{"compound": "Si–O bond scission in Si(CH3)F2-OSiH3, a molecular model of low-k organosilicate glass, via acidic hydrolysis with H3O⁺ in water", "system": "associative attack at 1 molar etchant, with 3 more water molecules included explicitly", "method": "LC-ωPBE-D3(BJ)/SMD//B3LYP-D4", "remark": "this method missed its lab check; in ωB97M-V/SMD it lies below a neighboring minimum, so is no barrier from that side; probably too high, as the hydronium must stay beside the bond", "ΔG_TS1 relative to the sum of the isolated reactants (Si–O bond making, T = 25 °C) [kJ mol⁻¹]": 88.6, "ΔG(isolated reactants → TS3) at 25 °C with Si-O bond breaking and H transfer in TS3 [kJ mol⁻¹]": 85.2}
{"compound": "OH-terminated amorphous SiO2 (4.1 OH/nm²)", "system": "reaction O-H* + O-Ni(iPr-amd)* → (O)2Ni* + HiPr-amd (later ligand exchange; following O-H* + Ni(iPr-amd)2 → O-Ni(iPr-amd)* + HiPr-amd; the grafted Ni is bonded to one O of the surface; iPr-amd = N,N'-diisopropylacetamidinato), 1.45 nm² slab cell", "method": "r2SCAN+rVV10", "remark": "may be largely strain; one patch of a glass that a learned potential made", "Ni-O internuclear distance across the new bond in the optimized product structure [Å]": 1.74}
{"compound": "gas-phase dissociative electron attachment e⁻ + SeMe(NEt2) → Se(NEt2) + CH3⁻", "method": "CCSD(T)//ωB97X-D3(BJ)", "remark": "not checked against measurements", "reaction threshold energy from thermochemistry at 0 K [eV]": 2.16}
{"compound": "cyclo[CH2CH2CH2CH2CH2]* → cyclo[CH2CH2CH2CH2CH]* + H* on Co/Si-terminated CoSi2(110)", "method": "harmonic transition-state theory on RPBE//rev-vdW-DF2", "log₁₀(k_−1/s⁻¹), reverse step, per site with θ = 1 for each reacting adsorbate, T = 300 °C": 7.1, "log10 of the reactive sticking coefficient at 300 °C": -15.5}
{"compound": "hafnon (hafnium orthosilicate)", "system": "N incorporated on the O sublattice, total magnetization (μB): 1 for q = +2, 0 for q = +1, metastable minimum for q = +2", "method": "r2SCAN + one-dimensional multiphonon theory with HSE06 coupling", "remark": "one charge is never the lowest (negative U); the same atoms are lower as another defect; the spin is unsure; from an extrapolated curve; such values missed their lab check badly, and real capture can be far faster", "direct multiphonon-emission cross section for valence-band hole capture at 300 K, q = +1 [cm²]": 1.1e-21}
{"compound": "Ga-segregated Ru(0001)/α-quartz SiO2(0001) coincidence interface, O-terminated", "system": "solute coverage 1 atom per 0.82 nm², 13:4 coincidence cell, 13.9° rotation, SiO2 strained -0.9% and -0.9%", "method": "r²SCAN", "remark": "this method missed its lab check; an idealized interface, with no sites tried inside the SiO2; the fracture surfaces are metastable; the bare oxygen-rich face may have a lower form", "Rice-Wang embrittlement energy per solute atom, signed negative for embrittlers and positive for cohesion enhancers, solute ending up on the Ru fracture surface [eV]": -0.31, "W_sep(segregated) − W_sep(clean), solute on the Ru free surface [J m-2]": -0.06}
{"compound": "bilayer of BiTeCl (Te-Bi-Cl from the bottom) in AbC BaC stacking", "system": "stacking listed bottom to top, anions in uppercase", "method": "LDA", "remark": "not checked against measurements", "ΔE vs. AbC AcB stacking [meV per unit cell]": -13.59, "vertical separation between the closest atomic planes of neighboring layers [Å]": 2.778, "electrostatic potential offset between vacuum plateaus (top minus bottom) [mV]": -1641.5, "rigid-layer shear (C) mode frequency [1/cm]": 16.2, "ω_LBM (rigid layers) [1/cm]": 25.0}
{"compound": "monoclinic Hf0.5Zr0.5O2, space group P21/c, with Ba on 6.25% and Nb on 12.5% of cation sites", "system": "fully relaxed Hf13Zr13Nb4Ba2O64 supercell, one special quasi-random structure", "method": "r²SCAN", "remark": "not checked against measurements; the monoclinic phase is strongly distorted", "mean optical dielectric constant": 4.80}
{"compound": "OH/NH-terminated β-Si3N4(0001) with 6.0 OH nm⁻² and 6.0 NH nm⁻²", "system": "Zr atom (bonded to 4 Cl, and to O of the surface) of intact adsorbed ZrCl4, areal coverage of 0.67 per square nanometer", "method": "r2SCAN+rVV10", "remark": "the surface is metastable, as it has a lower form; a bond of the surface opens", "Zr-Cl bond length (min) [Å]": 2.35, "d_max(Zr–Cl) [Å]": 2.53, "Zr–O bond length to the surface [Å]": 1.98, "vertical position with respect to the top non-H surface atom prior to adsorption [Å]": 2.0}
{"compound": "pristine Ir(111)", "system": "band of the bend of CH bonded to two C and Ir (the 2nd highest in wavenumber of 5 such; one mode per cell) at the reacting site after the step RuCp2 → Ru(C5H5)* + C5H5*, lateral cell size 1.0 nm²", "method": "r2SCAN+rVV10", "remark": "not checked against measurements; the product may have lower forms", "infrared band strength per cell for out-of-plane polarisation [km/mol]": 0.0}
{"compound": "reactant complex of the gas-phase reaction Ru(cyclo[CHCHCHCHN])(EtCp) + Si(O)(OSiH3)3 → Ru(cyclo[C(CHCH3)CHCHCHCH])(cyclo[CHCHCHCHN]) + Si(OH)(OSiH3)3", "system": "doublet; second reactant: a molecular model of a non-bridging oxygen, which is an Si-O radical; surface modeled: silica", "method": "ωB97X-D3(BJ)", "C–H distance (bond broken in the reaction) [Å]": 1.10, "MBO of the C–H bond that breaks in the reaction": 0.92, "O–H separation for the bond created by the reaction [Å]": 2.60, "Mayer bond order (MBO) of the O–H bond created during the reaction": 0.00}
{"compound": "amorphous InGaZnO_x (In/Ga/Zn molar ratio 1/1/2)", "system": "O atom (neighbours Ga at 1.81 Å (which has 4 O), Zn at 1.95 Å (4 O), In at 2.05 Å (5 O)), melt-quench model no. 6, without defects, 1 eV smearing, energy calibration from the experimental ZnO peak position", "method": "r2SCAN with a full core hole", "remark": "such values missed their lab check; a learned potential made the glass", "O K-edge absorption onset at a cross section of 0.25 Mb [eV]": 531.89, "O K-edge absorption centroid position in the 528–548 eV window [eV]": 538.95, "position of the 1st of 3 absorption peaks at the O K edge [eV]": 533.2, "energy of the 2nd of 3 maxima in the oxygen K-edge X-ray absorption spectrum [eV]": 537.8, "O K-edge absorption peak energy (3rd of 3 peaks) [eV]": 539.9}